Within HSE06 at r2SCAN's lattice, a silicon–strontium defect pair (SiHf–SrHf) in ordered Hf0.5Zr0.5O2 (Pc) (polar orthorhombic phase, Hf and Zr in alternate (001) planes, charge -2, C1 symmetry, local vibrational mode: the 2nd highest of 3) (remark: its lab check passed, but had no case like this) is found to have a harmonic frequency of 848 1/cm.
Within r2SCAN meta-GGA, a phosphorus–hydrogen defect pair (P_Si–H_i) in alpha-quartz O2Si (P3221) (μ_tot(q = +1) = 1 μB, μ_tot(q = 0) = 0 μB, q = 0 in a metastable atomic configuration) (remark: it has rearranged away from the named sites; one charge is never the lowest (negative U); this method missed its lab check) is found to have a donor level (+/0) above Ev of 1.96 eV and a donor level (+/0) below Ec of 4.64 eV.
solid Cr(C12H18)(CO)3 (C12H18 has SMILES Cc1c(C)c(C)c(C)c(C)c1C) (molecular crystal, space group Pbca, Z = 8) was studied in r2SCAN+rVV10//rev-vdW-DF2 (remark: the same calculation in rev-vdW-DF2 missed its lab check on differences between like compounds), where its E_sub (no ZPE or thermal corrections) equals 132.3 kJ mol⁻¹ and its molar enthalpy of sublimation at T = 298 K equals 127.5 kJ mol⁻¹.
Within HSE06 on r2SCAN geometries, O-substituted GaP (F-43m, P-site dopant fraction 6.25%, dopant concentration 1.5×10²¹ cm⁻³) (periodically doped with neutral impurities, r2SCAN cell parameters from before doping, excluding SOC) (remark: not checked against measurements) is found to have a VBM energy of the doped crystal relative to the pristine VBM, after alignment at the host cores of -0.145 eV, a retained spectral weight at the valence band maximum (VBM) of 88 %, an O contribution to the valence band maximum of 1.8 %, an exchange splitting of the valence band maximum (minority minus majority spin) of 0.013 eV, a shift of the conduction band minimum on doping, referenced to the host atomic cores of 0.099 eV and a Bloch spectral weight of the CB edge of 83 %.
Within RPBE//rev-vdW-DF2, TiSi2 deposition via TiBr4(g) + 2 SiHCl3(g) + 4 H2(g) → TiSi2(s) + 4 HBr(g) + 6 HCl(g) (remark: this method missed its lab check, putting depositions too far uphill) is found to have a reaction energy without zero-point or thermal corrections of 7.47 eV, a reaction free energy at 200 °C with each gas at 1 bar of 5.39 eV, a reaction free energy at 300 °C with each gas at 1 bar of 4.97 eV and a reaction free energy at 400 °C with each gas at 1 bar of 4.56 eV.
A Ga atom (bonded to 5 O; 2.77 Å from the defect) at interstitial H (charge +1; as a hydroxyl; nearest metals Ga at 2.4 Å, Ga at 2.4 Å, Ga at 2.8 Å, Zn at 3.0 Å and Ga at 3.1 Å) in amorphous In-Ga-Zn oxide (In:Ga:Zn = 1:4:1) was studied in r2SCAN meta-GGA (remark: not checked against measurements; a learned potential made the glass; without the cell's charged background, about 0.2 eV higher per unit of positive charge; with the core hole its sign may differ), where its initial-state gallium 1s core-electron binding energy minus its mean value in the film without defects equals -0.05 eV and its initial-state chemical shift of the Ga 1s XPS binding energy from the same atom's defect-free value equals 0.11 eV.
Cleavage along a (100) plane doped with Mo at Ti sites in NTi (Fm-3m) (areal density of Mo 2.79 per nm² (1 every 4 planar primitive cells), neutral cell, cut across a 2.12 Å interlayer gap, mixed Ti/N termination on each face) was studied in r2SCAN meta-GGA, where its rigid decohesion energy at an opening of 0.25 Å equals 0.497 J/m², its rigid decohesion energy at an opening of 0.37 Å equals 0.887 J/m², its rigid decohesion energy at an opening of 0.45 Å equals 1.153 J/m², its rigid decohesion energy at an opening of 0.65 Å equals 1.767 J/m², its rigid decohesion energy at an opening of 0.9 Å equals 2.356 J/m² and its rigid decohesion energy at an opening of 1.4 Å equals 2.998 J/m².
Within rev-vdW-DF2, the band of the Hf-Cl stretch of Cl bonded to Hf (one mode per cell) at the reacting site after the step O-HfCl3* + H2O → O-HfCl2(OH)* + HCl (earlier: HfCl4 binds at O-H and loses Cl as HCl) on hydroxylated (-111) surface of monoclinic ZrO2 with 4.5 bridging OH groups per nm² (cell area 1.3 nm²) (remark: not checked against measurements; the product may have lower forms; less sure, as it couples to atoms that were held) is found to have an infrared intensity per cell for polarization perpendicular to the surface of 13 km/mol.
A Cl atom (in BCl2; bonded to B, and to Cu of the surface) of the adsorbed product of the step BCl3 → BCl2* + Cl* on pristine copper (111) substrate (θ = 1.14 nm⁻²) was studied in RPBE ΔSCF on r2SCAN+rVV10 geometries (remark: its lab check passed, but had no case like this; the product may have lower forms), where its Cl 2p3/2 BE (vs. EF, one-point calibration to experiment) equals 199.11 eV.
Within HSE06 on r2SCAN geometries, an O vacancy with one H 3.6 Å away (charge 0; as H on metal; the missing O was bonded to 1 In, 1 Ga and 2 Zn; the metals nearest to the vacant site are In at 2.0 Å, In at 2.0 Å, Zn at 2.1 Å, Ga at 2.6 Å and Zn at 3.3 Å) in non-crystalline In–Ga–Zn oxide with [In]:[Ga]:[Zn] = 1:1:2 (remark: not checked against measurements; a learned potential made the glass; it may ionize in a larger cell; this form is never the stable one in HSE06) is found to have an In, Ga and H hyperfine-induced ESR width (SD of the full spectrum about its centre) of 273.6 mT, an RMS field spread σB of the whole In, Ga and H EPR hyperfine pattern about its center of gravity (largest single-nucleus contribution excluded) of 154.5 mT and a spin PR (fraction of the ~160-atom supercell) of 0.069.
Zn_Hf near the a-HfO2/a-InGa3Zn2O8 interface (1.3 Å from interface 2 in a-HfO2, coordinated by 6 O) was studied in HSE06 hybrid DFT (remark: one site in one model; a metastable level; this method missed its lab check), where its Fermi level above the amorphous InGa3Zn2O8 VBM at which charge states 0 and -1 have equal formation energy equals 1.22 eV, its (0/-1) charge transition level below the CBM of amorphous InGa3Zn2O8 equals 1.64 eV, its Fermi level above the amorphous HfO2 VBM at which charge states 0 and -1 have equal formation energy equals 1.14 eV and its (0/-1) charge transition level below the CBM of amorphous HfO2 equals 4.41 eV.
the gas-phase ligand exchange between Mo(N(CH3)2)4 and SiH2Cl2 yielding Mo(N(CH3)2)3(SiHCl2) and HN(CH3)2 was studied in ωB97M-V//ωB97X-D3(BJ) (remark: not checked against measurements; part of the path wasn't followed, so the barrier may be higher), where its H(TS) − ΣH(isolated starting reactants) at 298 K for step 2 of 2 on the singlet path equals 92.6 kJ mol⁻¹.